Computed values

According to r2SCAN meta-GGA, IrSbTe (P2_13) has a formation energy of -0.48 eV per atom. According to DFT (PBEsol), CsRbV2N4 (F-43m) (+2% uniaxial strain along [110], other dimensions held) has a lowest optical phonon at the zone centre (negative if imaginary) of 57.07 cm⁻¹. At the DFT (PBEsol) level, Pd2AuAl3 (P4/mmm) shows a resistivity times mean free path, ρλ (in the basal plane) of 9.399 10⁻¹⁶ Ω m², a resistivity times mean free path, ρλ (along c) of 10.54 10⁻¹⁶ Ω m² and a Poisson's ratio (Hill average) of 0.384. At the SevenNet-l3i5 (machine-learned potential) level, Nb2MnVPt4 (Cmmm) (remark: without LO-TO splitting) shows a highest zone-center phonon of 224 cm⁻¹. At the DFT (PBEsol) level, Sc4NO3 (Pm-3m) (remark: without LO-TO splitting) shows a highest zone-center phonon of 498 cm⁻¹. At the optB88-vdW level, Lu2Al2GaN5 (R-3m) shows a hole mass (harmonic mean over directions) of 0.519 m_e. According to optB88-vdW, Rh2Cu3 (R-3m) has a density of states within about 0.2 eV of the Fermi level of 0.882 states/eV per atom. According to DFT (PBEsol), Nb5VMo2 (C2) (-4.5% uniaxial strain along [100]) has a density of states within about 0.2 eV of the Fermi level of 0.957 states/eV per atom, an energy relative to the unstrained cell of 15.21 meV/atom and a uniaxial stress, positive in tension of -8.076 GPa.